ωB97X-D3(BJ) gives the gas-phase reaction HfCl4 + Si(OH)(OSiH3)3 → Hf(OH)Cl3 + SiCl(OSiH3)3 (second reactant: a molecular model of a lone silanol; surface modeled: silica) a Hf-Cl distance (reacting bond in the first reactant) of 2.31 Å, a Hf-Cl Mayer bond order (reacting bond in the first reactant) of 1.17, a Hirshfeld charge on the Hf in the first reactant of 0.66 e, a Si-O distance (reacting bond in the second reactant) of 1.63 Å, a Si-O Mayer bond order (reacting bond in the second reactant) of 1.34 and a Hirshfeld charge on the Si at the reaction site in the second reactant of 0.61 e.
ωB97X-D3(BJ) predicts that the saddle point for the gas-phase HfCl4 + Zn(C2H5)2 → Hf(C2H5)Cl3 + Zn(C2H5)Cl ligand-exchange reaction (singlet reaction channel) has a Hf-Cl distance (breaking bond) of 2.40 Å, a Hf-Cl Mayer bond order (breaking bond) of 0.94, a Zn-C distance (breaking bond) of 2.07 Å, a Zn-C Mayer bond order (breaking bond) of 0.62, a Hf-C distance (forming bond) of 2.45 Å and a Hf-C Mayer bond order (forming bond) of 0.43.